Relaxed structures from a DFT study of SiH2Cl2 adsorbed on AlN(0001), with three F for every four top Al atoms

They can include metastable forms and reference structures, such as a clean host or a free molecule. Learned potentials proposed many of the starting structures, and made any amorphous part.

A slab (Al48Cl2F9H11N48Si), relaxed in r2SCAN+rVV10 with the first 57 atoms held:
119
Lattice="10.7517 0 0 -5.3759 9.3113 0 0 0 32" pbc="T T F"
H 1.787 0.009 5
H -0.885 1.552 5
H 1.787 3.095 5
H 7.163 3.113 5
H 4.49 4.655 5
H 1.787 6.216 5
H 7.163 6.198 5
H -0.885 7.759 5
H 1.787 9.302 5
N 7.169 0.002 6.022
N 4.48 1.552 6.022
N 9.854 1.552 6.023
N 1.793 3.105 6.023
N 7.169 3.102 6.022
N -0.896 4.656 6.022
N 4.478 4.656 6.023
N -3.583 6.209 6.022
N 1.793 6.206 6.023
N -0.898 7.759 6.023
N 4.48 7.759 6.022
N -3.583 9.309 6.023
Al 3.621 0.064 6.586
Al 0.896 1.552 6.617
Al 6.199 1.552 6.586
Al 3.621 3.04 6.586
Al -1.755 3.167 6.586
Al 0.823 4.655 6.586
Al 6.272 4.656 6.617
Al -1.755 6.144 6.586
Al 3.621 6.271 6.586
Al 0.896 7.759 6.617
Al 6.199 7.759 6.586
Al 3.621 9.248 6.586
N 3.584 0 8.481
N 8.96 0 8.481
N 0.896 1.552 8.481
N 6.272 1.552 8.481
N -1.792 3.104 8.481
N 3.584 3.104 8.481
N 0.896 4.656 8.481
N 6.272 4.656 8.481
N -1.792 6.207 8.481
N 3.584 6.207 8.481
N -4.48 7.759 8.481
N 0.896 7.759 8.481
Al 1.792 0 9.069
Al 7.168 0 9.069
Al -0.896 1.552 9.069
Al 4.48 1.552 9.069
Al 1.792 3.104 9.069
Al 7.168 3.104 9.069
Al -0.896 4.656 9.069
Al 4.48 4.656 9.069
Al -3.584 6.207 9.069
Al 1.792 6.207 9.069
Al -0.896 7.759 9.069
Al 4.48 7.759 9.069
N 1.776 3.095 10.948
N 4.479 4.651 10.947
N 1.789 6.198 10.947
N 7.135 6.207 10.918
N -0.881 7.76 10.929
N 1.802 0.006 10.963
N 4.486 1.538 10.965
N -0.895 1.567 10.986
N 7.185 3.11 10.954
N -0.887 4.649 10.95
N 4.472 7.778 10.95
N 1.798 9.307 10.954
Al 3.565 3.094 11.522
Al -1.816 6.21 11.466
Al 3.582 6.223 11.549
Al 8.959 0.012 11.61
Al 0.898 1.547 11.612
Al 6.296 1.556 11.558
Al -1.786 3.126 11.625
Al 0.901 4.649 11.588
Al 6.276 4.651 11.551
Al 0.907 7.751 11.568
Al 6.262 7.768 11.568
Al -1.782 9.28 11.583
N -1.877 6.224 13.278
N 6.3 1.578 13.437
N 3.559 3.081 13.392
N 6.255 4.645 13.43
N 3.596 6.211 13.414
N 0.914 7.728 13.437
N 6.263 7.77 13.434
N 8.948 0.031 13.507
N 0.917 1.542 13.507
N 0.904 4.634 13.5
N -1.728 9.241 13.502
N -1.79 3.197 13.568
Al 4.501 1.537 13.914
Al 4.46 4.651 13.893
Al -0.891 4.835 14.029
Al 7.144 6.218 14.006
Al -0.858 7.601 14.012
Al -0.887 1.581 14.144
Al 1.808 3.085 14.101
Al 7.145 3.131 14.113
Al 1.827 6.206 14.119
Al 4.484 7.765 14.094
Al -3.565 9.271 14.115
Al 1.768 9.299 14.09
F -0.527 6.22 15.277
F 4.495 1.848 15.634
F 4.501 4.343 15.618
F -3.325 6.052 15.636
F 2.088 6.126 15.748
F 4.572 7.686 15.738
F 1.391 9.271 15.709
F -0.852 1.784 15.79
F -3.363 9.222 15.757
Cl 2.101 3.071 16.362
Cl 6.878 3.083 16.379
Si 4.485 3.114 16.943
H 4.482 1.949 17.841
H 4.478 4.288 17.828

A slab (Al48Cl2F9H11N48Si), relaxed in r2SCAN+rVV10 with the first 57 atoms held:
119
Lattice="10.7517 0 0 -5.3759 9.3113 0 0 0 32" pbc="T T F"
H 1.787 0.009 5
H -0.885 1.552 5
H 1.787 3.095 5
H 7.163 3.113 5
H 4.49 4.655 5
H 1.787 6.216 5
H 7.163 6.198 5
H -0.885 7.759 5
H 1.787 9.302 5
N 7.169 0.002 6.022
N 4.48 1.552 6.022
N 9.854 1.552 6.023
N 1.793 3.105 6.023
N 7.169 3.102 6.022
N -0.896 4.656 6.022
N 4.478 4.656 6.023
N -3.583 6.209 6.022
N 1.793 6.206 6.023
N -0.898 7.759 6.023
N 4.48 7.759 6.022
N -3.583 9.309 6.023
Al 3.621 0.064 6.586
Al 0.896 1.552 6.617
Al 6.199 1.552 6.586
Al 3.621 3.04 6.586
Al -1.755 3.167 6.586
Al 0.823 4.655 6.586
Al 6.272 4.656 6.617
Al -1.755 6.144 6.586
Al 3.621 6.271 6.586
Al 0.896 7.759 6.617
Al 6.199 7.759 6.586
Al 3.621 9.248 6.586
N 3.584 0 8.481
N 8.96 0 8.481
N 0.896 1.552 8.481
N 6.272 1.552 8.481
N -1.792 3.104 8.481
N 3.584 3.104 8.481
N 0.896 4.656 8.481
N 6.272 4.656 8.481
N -1.792 6.207 8.481
N 3.584 6.207 8.481
N -4.48 7.759 8.481
N 0.896 7.759 8.481
Al 1.792 0 9.069
Al 7.168 0 9.069
Al -0.896 1.552 9.069
Al 4.48 1.552 9.069
Al 1.792 3.104 9.069
Al 7.168 3.104 9.069
Al -0.896 4.656 9.069
Al 4.48 4.656 9.069
Al -3.584 6.207 9.069
Al 1.792 6.207 9.069
Al -0.896 7.759 9.069
Al 4.48 7.759 9.069
N 7.174 3.108 10.938
N -0.891 4.654 10.944
N 4.446 4.653 10.923
N -3.579 6.208 10.936
N 1.786 6.223 10.948
N -0.89 7.759 10.949
N 7.168 0.009 10.968
N 9.855 1.546 10.95
N 4.494 1.556 10.97
N 1.783 3.093 10.954
N 4.497 7.757 10.962
N -3.585 9.303 10.962
Al 3.574 3.103 11.549
Al 6.243 4.661 11.477
Al 0.885 1.537 11.571
Al 6.295 1.572 11.591
Al -1.783 3.105 11.565
Al 0.896 4.667 11.557
Al -1.784 6.202 11.561
Al 3.577 6.217 11.571
Al -4.466 7.741 11.607
Al 0.895 7.769 11.595
Al -1.787 9.304 11.562
Al 3.591 9.302 11.591
N 6.171 4.668 13.292
N 3.606 0.01 13.442
N -1.789 3.112 13.443
N 0.912 4.655 13.432
N -1.781 6.187 13.436
N 3.575 6.211 13.44
N 0.885 1.534 13.454
N 6.305 1.64 13.524
N 3.553 3.083 13.461
N -4.416 7.698 13.526
N 0.888 7.784 13.473
N 3.6 9.29 13.468
Al 1.757 3.094 13.947
Al 4.492 1.554 13.955
Al 7.194 3.284 14.004
Al 4.45 4.669 14.024
Al 7.198 6.057 14.007
Al 7.194 0.01 14.109
Al 9.834 1.543 14.09
Al -0.877 4.654 14.098
Al 1.794 6.227 14.085
Al -0.903 7.744 14.083
Al 4.497 7.733 14.114
Al -3.562 9.299 14.085
F 7.524 4.662 15.276
F 1.933 0.247 15.736
F -0.928 1.633 15.744
F 4.658 4.448 15.67
F -0.64 4.627 15.738
F 1.861 6.189 15.736
F -1.134 7.733 15.726
F 7.12 0.138 15.761
F 4.638 7.65 15.76
Cl 4.696 1.448 16.33
Cl 1.704 3.267 16.332
Si 3.034 2.104 17.436
H 2.356 0.952 18.021
H 3.625 3.062 18.376

A slab (Al48Cl2F9H11N48Si), relaxed in r2SCAN+rVV10 with the first 57 atoms held:
119
Lattice="10.7517 0 0 -5.3759 9.3113 0 0 0 32" pbc="T T F"
H 1.787 0.009 5
H -0.885 1.552 5
H 1.787 3.095 5
H 7.163 3.113 5
H 4.49 4.655 5
H 1.787 6.216 5
H 7.163 6.198 5
H -0.885 7.759 5
H 1.787 9.302 5
N 7.169 0.002 6.022
N 4.48 1.552 6.022
N 9.854 1.552 6.023
N 1.793 3.105 6.023
N 7.169 3.102 6.022
N -0.896 4.656 6.022
N 4.478 4.656 6.023
N -3.583 6.209 6.022
N 1.793 6.206 6.023
N -0.898 7.759 6.023
N 4.48 7.759 6.022
N -3.583 9.309 6.023
Al 3.621 0.064 6.586
Al 0.896 1.552 6.617
Al 6.199 1.552 6.586
Al 3.621 3.04 6.586
Al -1.755 3.167 6.586
Al 0.823 4.655 6.586
Al 6.272 4.656 6.617
Al -1.755 6.144 6.586
Al 3.621 6.271 6.586
Al 0.896 7.759 6.617
Al 6.199 7.759 6.586
Al 3.621 9.248 6.586
N 3.584 0 8.481
N 8.96 0 8.481
N 0.896 1.552 8.481
N 6.272 1.552 8.481
N -1.792 3.104 8.481
N 3.584 3.104 8.481
N 0.896 4.656 8.481
N 6.272 4.656 8.481
N -1.792 6.207 8.481
N 3.584 6.207 8.481
N -4.48 7.759 8.481
N 0.896 7.759 8.481
Al 1.792 0 9.069
Al 7.168 0 9.069
Al -0.896 1.552 9.069
Al 4.48 1.552 9.069
Al 1.792 3.104 9.069
Al 7.168 3.104 9.069
Al -0.896 4.656 9.069
Al 4.48 4.656 9.069
Al -3.584 6.207 9.069
Al 1.792 6.207 9.069
Al -0.896 7.759 9.069
Al 4.48 7.759 9.069
N 4.497 1.58 10.925
N 7.164 6.202 10.945
N -0.897 7.755 10.94
N 4.478 7.76 10.95
N -3.588 9.309 10.94
N -0.886 1.544 10.965
N 1.781 3.087 10.96
N 7.181 3.107 10.951
N -0.892 4.655 10.954
N 4.478 4.664 10.956
N 1.779 6.212 10.965
N 1.783 9.293 10.957
Al 3.597 0.024 11.481
Al 6.285 1.547 11.549
Al 6.277 4.655 11.548
Al 0.901 1.53 11.612
Al -1.772 3.101 11.57
Al 3.573 3.107 11.553
Al 0.897 4.647 11.591
Al -1.796 6.203 11.564
Al 3.571 6.223 11.569
Al 0.873 7.754 11.613
Al 6.269 7.755 11.564
Al 3.577 9.304 11.586
N 3.634 0.09 13.31
N 6.303 1.563 13.426
N 3.579 3.126 13.437
N 6.268 4.635 13.439
N -1.815 6.209 13.442
N -4.471 7.746 13.442
N 0.927 1.472 13.525
N -1.774 3.1 13.461
N 0.898 4.628 13.469
N 3.572 6.215 13.456
N 0.805 7.75 13.523
N 3.562 9.289 13.457
Al 7.192 3.096 13.947
Al 4.467 4.67 13.924
Al 4.509 1.583 13.996
Al -1.042 7.813 14.009
Al -3.465 9.215 14.013
Al 9.853 1.512 14.106
Al 1.789 3.077 14.12
Al -0.888 4.668 14.087
Al 1.763 6.198 14.115
Al 7.161 6.206 14.097
Al 4.482 7.766 14.09
Al 1.775 9.296 14.106
F -2.431 8.197 15.278
F 4.553 1.568 15.665
F -0.994 4.817 15.735
F 6.935 5.937 15.736
F 4.63 7.717 15.74
F 7.05 0.025 15.757
F 9.697 1.567 15.754
F 4.621 4.567 15.781
F 1.874 6.186 15.764
Cl 1.842 2.94 16.232
Cl 7.178 3.058 16.362
Si 5.51 4.088 17.105
H 4.674 3.1 17.778
H 5.916 5.273 17.847

A slab (Al48F9H9N48), relaxed in r2SCAN+rVV10 with the first 57 atoms held:
114
Lattice="10.7517 0 0 -5.3759 9.3113 0 0 0 28" pbc="T T F"
H 1.787 0.009 5
H -0.885 1.552 5
H 1.787 3.095 5
H 7.163 3.113 5
H 4.49 4.655 5
H 1.787 6.216 5
H 7.163 6.198 5
H -0.885 7.759 5
H 1.787 9.302 5
N 7.169 0.002 6.022
N 4.48 1.552 6.022
N 9.854 1.552 6.023
N 1.793 3.105 6.023
N 7.169 3.102 6.022
N -0.896 4.656 6.022
N 4.478 4.656 6.023
N -3.583 6.209 6.022
N 1.793 6.206 6.023
N -0.898 7.759 6.023
N 4.48 7.759 6.022
N -3.583 9.309 6.023
Al 3.621 0.064 6.586
Al 0.896 1.552 6.617
Al 6.199 1.552 6.586
Al 3.621 3.04 6.586
Al -1.755 3.167 6.586
Al 0.823 4.655 6.586
Al 6.272 4.656 6.617
Al -1.755 6.144 6.586
Al 3.621 6.271 6.586
Al 0.896 7.759 6.617
Al 6.199 7.759 6.586
Al 3.621 9.248 6.586
N 3.584 0 8.481
N 8.96 0 8.481
N 0.896 1.552 8.481
N 6.272 1.552 8.481
N -1.792 3.104 8.481
N 3.584 3.104 8.481
N 0.896 4.656 8.481
N 6.272 4.656 8.481
N -1.792 6.207 8.481
N 3.584 6.207 8.481
N -4.48 7.759 8.481
N 0.896 7.759 8.481
Al 1.792 0 9.069
Al 7.168 0 9.069
Al -0.896 1.552 9.069
Al 4.48 1.552 9.069
Al 1.792 3.104 9.069
Al 7.168 3.104 9.069
Al -0.896 4.656 9.069
Al 4.48 4.656 9.069
Al -3.584 6.207 9.069
Al 1.792 6.207 9.069
Al -0.896 7.759 9.069
Al 4.48 7.759 9.069
N 4.488 4.646 10.918
N 1.773 6.208 10.91
N 4.49 7.772 10.91
N 1.792 0.019 10.958
N 4.501 1.545 10.97
N -0.879 1.563 10.957
N 1.802 3.111 10.972
N 7.162 3.085 10.969
N -0.912 4.662 10.959
N 7.152 6.199 10.973
N -0.91 7.753 10.957
N 1.799 9.293 10.963
Al 0.884 4.678 11.548
Al 3.58 6.214 11.459
Al 6.257 7.781 11.549
Al 3.586 0.003 11.593
Al 6.29 1.52 11.623
Al 0.903 1.564 11.599
Al 3.618 3.109 11.567
Al 8.956 3.103 11.593
Al 6.25 4.628 11.575
Al -1.806 6.207 11.591
Al 0.885 7.736 11.561
Al 3.61 9.308 11.554
N 3.566 6.233 13.254
N 0.879 4.698 13.427
N 0.871 7.684 13.428
N 6.242 7.795 13.429
N 3.661 9.295 13.422
N 3.583 0.004 13.469
N 0.934 1.614 13.521
N 3.644 3.134 13.457
N 8.954 3.104 13.469
N 6.215 4.619 13.465
N -1.864 6.205 13.515
N 6.331 1.448 13.556
Al 1.85 3.2 13.89
Al 7.058 6.206 13.887
Al 1.894 9.136 13.995
Al 1.799 0.006 14.1
Al 4.497 1.54 14.115
Al -0.895 1.557 14.094
Al 7.169 3.081 14.12
Al -0.906 4.652 14.096
Al 4.395 4.8 14.112
Al 1.899 6.193 14.07
Al 4.435 7.659 14.072
Al -0.903 7.76 14.094
F 2.766 4.905 15.248
F 2.691 7.761 15.221
F 5.108 6.268 15.25
F 9.702 1.371 15.735
F -0.663 4.653 15.736
F -0.672 7.797 15.736
F -3.699 9.104 15.739
F 4.335 1.732 15.754
F 7.084 3.309 15.759

A slab (Al48F9H9N48), relaxed in r2SCAN+rVV10 with the first 57 atoms held:
114
Lattice="10.7517 0 0 -5.3759 9.3113 0 0 0 28" pbc="T T F"
H 1.787 0.009 5
H -0.885 1.552 5
H 1.787 3.095 5
H 7.163 3.113 5
H 4.49 4.655 5
H 1.787 6.216 5
H 7.163 6.198 5
H -0.885 7.759 5
H 1.787 9.302 5
N 7.169 0.002 6.022
N 4.48 1.552 6.022
N 9.854 1.552 6.023
N 1.793 3.105 6.023
N 7.169 3.102 6.022
N -0.896 4.656 6.022
N 4.478 4.656 6.023
N -3.583 6.209 6.022
N 1.793 6.206 6.023
N -0.898 7.759 6.023
N 4.48 7.759 6.022
N -3.583 9.309 6.023
Al 3.621 0.064 6.586
Al 0.896 1.552 6.617
Al 6.199 1.552 6.586
Al 3.621 3.04 6.586
Al -1.755 3.167 6.586
Al 0.823 4.655 6.586
Al 6.272 4.656 6.617
Al -1.755 6.144 6.586
Al 3.621 6.271 6.586
Al 0.896 7.759 6.617
Al 6.199 7.759 6.586
Al 3.621 9.248 6.586
N 3.584 0 8.481
N 8.96 0 8.481
N 0.896 1.552 8.481
N 6.272 1.552 8.481
N -1.792 3.104 8.481
N 3.584 3.104 8.481
N 0.896 4.656 8.481
N 6.272 4.656 8.481
N -1.792 6.207 8.481
N 3.584 6.207 8.481
N -4.48 7.759 8.481
N 0.896 7.759 8.481
Al 1.792 0 9.069
Al 7.168 0 9.069
Al -0.896 1.552 9.069
Al 4.48 1.552 9.069
Al 1.792 3.104 9.069
Al 7.168 3.104 9.069
Al -0.896 4.656 9.069
Al 4.48 4.656 9.069
Al -3.584 6.207 9.069
Al 1.792 6.207 9.069
Al -0.896 7.759 9.069
Al 4.48 7.759 9.069
N 1.805 -0.001 10.939
N 4.491 1.579 10.909
N 1.763 3.086 10.943
N 4.486 4.674 10.925
N -3.582 6.228 10.941
N -0.88 7.748 10.944
N 9.85 1.536 10.963
N 7.171 3.1 10.962
N -0.9 4.65 10.953
N 1.801 6.206 10.979
N 4.489 7.764 10.98
N 1.774 9.294 10.976
Al 3.615 0.022 11.503
Al 3.576 3.121 11.475
Al 6.276 4.684 11.515
Al 0.888 1.51 11.572
Al 6.251 1.54 11.568
Al -1.779 3.096 11.57
Al 0.888 4.654 11.566
Al -1.796 6.206 11.567
Al 3.603 6.208 11.611
Al 0.887 7.739 11.632
Al -4.462 7.78 11.619
Al 3.566 9.299 11.612
N 3.719 0.092 13.319
N 3.526 3.17 13.31
N 6.293 4.689 13.37
N -1.796 6.199 13.438
N 0.901 1.479 13.468
N 6.226 1.581 13.47
N 8.945 3.091 13.479
N 0.886 4.604 13.458
N 3.647 6.171 13.513
N -4.415 7.823 13.517
N 3.532 9.297 13.501
N 0.856 7.7 13.559
Al 1.789 3.039 13.847
Al 7.135 3.132 13.832
Al 4.545 4.57 14.015
Al -1.006 7.796 14.011
Al 2.023 0.015 14.139
Al 9.851 1.514 14.107
Al 4.398 1.704 14.097
Al -0.904 4.661 14.093
Al 1.826 6.14 14.132
Al -3.572 6.23 14.117
Al 4.516 7.772 14.129
Al 1.729 9.307 14.125
F 2.887 1.502 15.249
F 5.011 3.301 15.276
F -2.279 8.126 15.313
F 6.733 0.14 15.745
F -0.892 4.762 15.742
F 6.929 5.809 15.707
F -0.76 1.626 15.752
F 1.986 5.805 15.75
F 4.536 7.8 15.78
